Simulation summary

AMSET (r2SCAN's bands fitted to HSE06's, with spin-orbit coupling) gives Ba3Mg4Cd2As6 in P31m, #157 (temperature: 300, bands: hse06, carriers: electrons, doping: 19) a Seebeck coefficient calculated with AMSET at 300 K and an electron concentration of 10¹⁹ cm⁻³ of -326 μV/K, a maximum n-type power factor at 300 K (AMSET) of 52.9 μW/(cm K²) and a zT_max (n-type, 300 K, assumed κ_lat) of 0.85.
AMSET (r2SCAN's bands fitted to HSE06's, with spin-orbit coupling) predicts that RbCuPdTe5 in P2_1/m, #11 (temperature: 300, bands: hse06, carriers: electrons, doping: 19) has a Seebeck coefficient calculated with AMSET at 300 K and an electron concentration of 10¹⁹ cm⁻³ of -312 μV/K, a maximum n-type power factor at 300 K (AMSET) of 12.2 μW/(cm K²) and a zT_max (n-type, 300 K, assumed κ_lat) of 0.31.
AMSET (r2SCAN's bands fitted to HSE06's, with spin-orbit coupling) predicts that Ba2Mg2SnN4 in Ibam, #72 (temperature: 300, bands: hse06, carriers: electrons, doping: 19) has a Seebeck coefficient calculated with AMSET at 300 K and an electron concentration of 10¹⁹ cm⁻³ of -172 μV/K, a maximum n-type power factor at 300 K (AMSET) of 12.7 μW/(cm K²) and a zT_max (n-type, 300 K, assumed κ_lat) of 0.22.